PdNiGe [Amm2], (010) surface, 11.1 Å film; DFT (r2SCAN); electron work function 4.69 eV
TiIrSi₂(100) surface [Pmn2₁, #31], 3.9 Å film; DFT (PBEsol); electron work function 4.75 eV
RhGe [Pnma], (001) surface, 6.5 Å film; DFT (PBE); electron work function 4.64 eV
β-LiAl(110) surface [Fd3̄m, #227], 11.2 Å film; DFT (PBEsol); electron work function 4.08 eV
ZrCu₂Cd(110) surface [Fm3̄m, #225], 9.1 Å film; PW91; electron work function 4.05 eV
CeTe3 [Cmcm], sheet, 2 layers; PBE+D3(BJ); electron work function 4.58 eV
Re₂AlB₂(110) surface [Cmmm, #65], 11.7 Å film; DFT (PBEsol); electron work function 4.94 eV
PdZnAl(110) surface [F4̄3m, #216], 6.2 Å film; DFT (PBE); electron work function 4.23 eV